At the rev-vdW-DF2 level, a sheet of CdCl2 (space group R-3m) (3 layers) shows a cleavage energy of 0.20 J/m².

According to PBEsol, tetragonal ZrTaC2 (space group P4/mmm) has a bulk modulus of 289 GPa.

According to r²SCAN, monoclinic Ag4GeCS6 (010) (space group Cm) (film 11.8 angstroms in thickness) has an ionization potential of 5.67 eV.

At the r2SCANh level, a neutral Al vacancy (V_Al) (site 3 of 4) in triclinic In2Al4NP5 (space group P1) (24-atom supercell) (remark: doubtful) shows a net spin moment of the cell of 0.500 μB and a largest spin moment on one atom of 0.107 μB.

According to PBEsol, the (11-20) surface of Sn2GeSi (space group P3m1) (8.6 Å film, hydrogen-capped) has a surface energy relative to the bulk and H2 molecules of 0.062 J/m².

At the rev-vdW-DF2 level, an isolated sheet of triclinic TlInAl2Br8 (space group P-1) (1-layer) shows an ionization potential of 6.23 eV.

According to PBEsol, Te substituting for P in Ga2SbP (space group P-4m2) (1 in 8) has a calculated gap between filled and empty levels of 0.000 eV.

At the WC level, a (100) film of HgZnF4 (about 10 Å thick ({110} on the underlying tetragonal axes)) shows an electron affinity of 5.93 eV.

According to HSEsol, the (110) surface of MgO (space group Fm-3m) (4.5 Å film) has an electron affinity of 2.91 eV. Experiment gives MgO (Fm-3m) an electron affinity of 0.85 eV.

At the PBE level, the (100) surface of W2Mo (space group C2/m) (4.8 Å film) shows a surface energy of 3.81 J/m².

At the PBE level, the (10-10) surface of ZrTa2C3 (space group P-3m1) (5.6 Å film) shows a mean distance to the nearest neighbour of 2.044 Å, a distance between the film's outermost nuclei of 4.338 Å and a shortest distance between two atoms of 1.986 Å.

At the HSE06@PBE level, F replacing O (F_O) in monoclinic SiGeN2O (space group P2_1) (with 25% fluorine) shows a calculated widest gap near the Fermi level of 1.945 eV, a calculated gap between filled and empty levels of 1.582 eV, a net spin moment of the cell of 1 μB and a largest spin moment on one atom of 0.216 μB.

According to LDA, a (001)-cut slab of NiS (with a thickness of about 14 Å) has a work function of 5.40 eV.

At the PBE+D3(BJ) level, the (11-20) surface of Ga2CS (space group R3m) (3.5 Å film) (remark: doubtful: it includes the strain energy of another functional's geometry) shows a surface energy of 0.94 J/m².

According to PBEsol, W replacing Hf (W_Hf) in B2 HfCo (space group Pm-3m) (1-in-16 replacement) (remark: not the ground state) has a substitution energy of 1.62 eV.

At the r²SCAN level, Ni replacing Ru (Ni_Ru) (next to 1 Pt and 11 Ru) in orthorhombic Ru5Pt (space group Pmmn) (with 10% nickel) shows a density of states within about 0.4 eV of the Fermi level of 1.012 states/eV per atom.

At the PBEsol level, orthorhombic Na2LiN3O6 (space group Imm2) shows a mean electronic relative permittivity of 2.420 and a long-wavelength refractive index (mean over directions) of 1.556.

At the optB86b-vdW level, an isolated sheet of rhombohedral C (space group R-3m) (4-layer) shows a calculated band gap of 0.00 eV. As measured, C (graphene, P6/mmm) has a band gap of 0.26 eV (monolayer, film, epitaxial graphene on SiC, substrate-induced gap).

At the PBEsol level, an isolated sheet of BP shows an ionization potential of 5.17 eV.

At the LDA level, Ge substituting for As in LiBeAs (space group P4/nmm) (1 in 8) (remark: doubtful: it includes the strain energy of another functional's geometry) shows a substitution energy of 1.27 eV.

At the LDA level, orthorhombic Ta2O5 (110) (space group Cmmm) (film 3.7 angstroms in thickness) shows an electron affinity of 4.24 eV. Measurements on Ta2O5 (phase not stated) find an electron affinity of 3.3 eV.

According to LDA, Ti5NiBPbSi (space group Pm) has a density of states within about 0.4 eV of the Fermi level of 0.939 states/eV per atom and an energy of mixing from Ti5NiBSi2 and Ti5NiBPb2 in the Amm2 structure of 14.14 meV/atom.

According to HSE06@PBE, tetragonal ordered Sn0.5Ge0.5O2 (001) (space group I4_1/a) (film 5.4 angstroms in thickness) has a calculated smallest direct gap of 3.166 eV.

According to PBE, Pd substituting for Co in Co2NiCu3 (space group P-3m1) (12.5% Pd) has a lattice constant a of 2.534 Å, a lattice constant c of 12.56 Å, a mean distance from the doped site to its 12 nearest neighbours of 2.562 Å and a change in volume per atom of 2.026 %.